{"formula": "dissociative electron attachment to gas-phase IrHCl yielding H⁻ and IrCl", "xc": "ωB97M-V//ωB97X-D3(BJ)", "remark": "not checked against measurements", "0 K thermochemical threshold energy [eV]": 2.06}